## bare (110) face of molybdenum, reaction [O]* + MoO2Cl2 → Cl* + [O]MoO2Cl* at a full inhibitor layer of pivalic acid (bound by tBuCOOH → C5H9O* + O* + ½ H2; 2.6 per nm²), in-plane cell area 1.54 nm²
r²SCAN+rVV10 results
remark: not checked against measurements; the top may be a constrained point on the way into the layer
ΔE‡ relative to the separated reactants: -0.33 eV

## In₂O₃ (amorphous), O atom (bonded to 4 In; 3.34 Å from the defect) at interstitial H (charge -1; as H on metal; nearest metals In at 1.9 Å, In at 2.0 Å, In at 2.8 Å, In at 2.8 Å and In at 3.3 Å)
HSE06 on r²SCAN geometries results
remark: such values missed their lab check; a learned potential made the glass; usually not the lowest form at this charge
¹⁷O QCC (C_Q): 2.20 MHz

## the aqueous cleavage of the Si-Si bond of Si(OH)3-SiH3 (a cluster model of silicon) by water, 2 further explicit waters, in pure water, associative path
ωB97M-V/SMD//B3LYP-D4 results
remark: this method missed its lab check; a structure keeps a stray imaginary mode
electronic energy of the third intermediate relative to the separated reactants (with the bond broken and a new group on the center): 50.8 kJ/mol

## B2 CaHg, r2SCAN-optimized geometry
LAK results
Sharvin conductance per unit area through the (001) plane: 0.608 ×10¹⁵ S/m²
Sharvin conductance per unit area through the (110) plane: 0.727 ×10¹⁵ S/m²
Sharvin conductance per unit area through the (111) plane: 0.793 ×10¹⁵ S/m²

## amorphous InGaZnO4 of low density (4.75 g/cm³), O atom (bonded to 4 Zn; 2.63 Å from the defect) at an O vacancy holding one H (charge -1; as H on metal; the missing O was bonded to 1 In and 2 Ga; nearest metals Ga at 1.6 Å, Ga at 1.8 Å, In at 2.3 Å, Zn at 3.2 Å and Zn at 3.2 Å)
HSE06 on r²SCAN geometries results
remark: such values missed their lab check; a learned potential made the glass; metals trap two of the electrons, and in HSE06 such forms are almost never as stable as charge +1
¹⁷O QCC (C_Q): 3.09 MHz

## amorphous SiOCN with 11% H (modelled as Si40O40N18C10H14), reaction Si-N + HF → Si-F + H-N of one molecule with one Si-N bond, at one 1.73 Å bond picked for a low transition state, with the attacked Si bonded to 2 O, 1 N and 1 C, and the leaving N to 3 Si at angles of 107° and 135° to the bond, at the transition state
r²SCAN+rVV10 results
remark: the glass is a bond-switching model; the highest of 2 saddles; the attacked bond doesn't fully break
q_Bader(attacked Si): 3.09 e
AIM charge on the departing nitrogen atom: -2.04 e
AIM charge on the fluorine atom from the reactant molecule: -0.86 e
partial charge (Bader) on the transferred H: 0.49 e

## isolated K⁰–V⁰ atom pair, lowest electronic state found, relative to the separated-atom limit
scalar-relativistic ωB97M-V results
remark: not checked against measurements
interatomic potential at 1.1 Å: 52.97 eV
interatomic potential at 1.2 Å: 35.87 eV
interatomic potential at 1.3 Å: 24.34 eV
interatomic potential at 1.4 Å: 16.42 eV
interatomic potential at 1.5 Å: 11.00 eV
interatomic potential at 1.6 Å: 7.343 eV

## Nb(CH₃)₃* → Nb(CH₃)₂* + CH₃* on Si-terminated NbSi₂(10-12)
r²SCAN+rVV10//rev-vdW-DF2 results
remark: the same calculation in rev-vdW-DF2 missed its lab check; the surface itself rearranges; an earlier saddle may be higher; only an estimate, as no saddle converged
ETS − EIS, with the adsorbed reactant as initial state: 0.33 eV

## amorphous Si₃N₄ bearing 4.3 NH₂ groups and 4.3 NH groups per square nanometer, F atom (bonded to Si; F-Si 1.62 Å) of intact adsorbed SiF4, coverage 0.86 × 10¹⁴ cm⁻²
HSE06 ΔSCF on r²SCAN+rVV10 geometries results
remark: not checked against measurements; one small patch, and a learned potential made the glass; the surface is metastable, as it has a lower form; at best metastable, as a reacted form is lower
F 1s XPS chemical shift referenced to the F atom bonded to Si in the free SiF₄ molecule: -4.48 eV

## the reaction CpH* → (Cp)* + H* on Rh(111) precovered with 7.9 CO per nm², 1.01 nm² cell
r²SCAN+rVV10//rev-vdW-DF2 results
remark: the same calculation in rev-vdW-DF2 missed its lab check on clean surfaces' barriers; the slab's lower magnetic state isn't used
ETS − EIS, with the adsorbed reactant as initial state: 0.24 eV
reverse activation energy relative to the separately adsorbed products: 0.82 eV
transition-state destabilization relative to the clean surface, both energies referenced to the gas (positive = less stable): 0.24 eV

## otherwise H-covered 4H-SiC(11-20), band of the Si-H stretch of SiH bonded to three C (the lower in wavenumber of 2 such; one mode per cell) at the reacting site before the step SiH4(g) → SiH3* + H* (at two bonded surface atoms (bare Si and bare C)), 1.1 nm² cell
r²SCAN+rVV10 results
remark: not checked against measurements
IR intensity per cell with the field normal to the surface: 29 km/mol

## zinc-blende GaAs (F-43m), Cu on Ga's site next to O on As's site, in its lowest form at each charge
DFT-HSE06 results
CTL (0/-1) referenced to the valence band edge, cell volume changed hydrostatically by -1.5%: 0.201 eV
CTL (0/-1) referenced to the valence band edge, cell volume changed hydrostatically by +1.5%: 0.208 eV
charge transition level ε(0/-1) relative to the VBM at -2% biaxial strain in the (001) plane, most favorable defect orientation: 0.193 eV
charge transition level ε(0/-1) relative to the VBM at +2% biaxial strain in the (001) plane, most favorable defect orientation: 0.137 eV
(0/-1) charge transition level above the VBM at -1% strain under uniaxial stress along [110], most favorable defect orientation: 0.195 eV
(0/-1) charge transition level above the VBM at +1% strain under uniaxial stress along [110], most favorable defect orientation: 0.189 eV